Computed values

With r²SCAN ΔSCF on r²SCAN+rVV10 geometries, we obtain for a surface Ru atom (bonded to 9 Ru, and to Ga and Cl of the adsorbate; 0.1 Å above the adsorbate-free surface's top heavy atom; one of 3 alike) beside intact adsorbed GaCl3 on pristine ruthenium (0001) substrate (at a coverage of 0.99/nm²) (remark: its lab check passed, but had no case like this; at best metastable, as a reacted form is lower) a core-level Ru 3d5/2 binding energy (from the Fermi level, calibrated to one measured line) of 279.66 eV, a core-level Ru 3d5/2 binding-energy shift (relative to the substrate's own line) of -0.33 eV, an initial-state part of the Ru 3d5/2 shift (relative to the substrate's own line) of -0.29 eV and a final-state (screening) part of the Ru 3d5/2 shift (relative to the substrate's own line) of -0.04 eV. Calculations on a surface Ru atom (bonded to H, 6 Al and 4 Ru; level with the adsorbate-free surface's top heavy atom; one of 3 alike) beside reacted SiH3(NEt2) (split into C4H11NSi (on Al and Ru) and 2 × H (on Ru)) on clean RuAl(110) surface (at a coverage of 1.00/nm²) with PBEsol ΔSCF on r²SCAN+rVV10 geometries (remark: its lab check passed, but had no case like this; its calibration, in a metal, may not carry over; other products may be lower) yield a core-level Ru 3d5/2 binding energy (from the Fermi level, calibrated to one measured line) of 278.65 eV.